r2SCAN+SOC gives the (101) surface of Nb2Cu (space group I4/mcm) (7.6 Å film) a work function Φ of 4.13 eV. HSE predicts that the AgCu9(110) surface (space group #47) (8.3 Å thick film) has a work function Φ of 4.53 eV. r2SCAN+rVV10 gives the La4PdAg3(110) surface (space group #123) (7.9 Å thick film) a work function Φ of 2.99 eV. GGA-PBEsol predicts that the Ni3AuBi8(0001) surface (space group #148) (3.7 Å thick film) has a work function Φ of 3.93 eV. GGA-PBEsol gives the LaNiSnSi(001) surface (space group #63) (4.3 Å thick film) a work function Φ of 4.11 eV. PBEsol+SOC gives Sb substituting for Bi in a sheet of MgZnBi (1 in 8) (remark: doubtful) a work function Φ of 4.06 eV. r²SCAN gives a (010)-oriented slab of FeCo5 (thickness ~10 Å, Pt replacing the outermost Co atoms) a work function Φ of 5.08 eV. rVV10 gives a 2D form of V3S2 (space group #139) (2-layer) a work function Φ of 4.52 eV.